First-principles data

According to GGA-PBE, GaIn$_{2}$Sb$_{3}$ [I-4m2] (remark: doubtful) has an elastic constant C44 of 26.89 GPa, a Poisson's ratio (Hill average) of 0.277, a Vickers hardness (empirical estimate) of 3.087 GPa, a longitudinal speed of sound in a polycrystal of 3.514 km/s, a transverse speed of sound in a polycrystal of 1.952 km/s and an elastic Debye temperature of 199.2 K. According to r²SCAN, GaIn$_{3}$N$_{4}$ [Pm] (-2% biaxial strain in the (001) plane) has a volume of 14.2 Å³ per atom.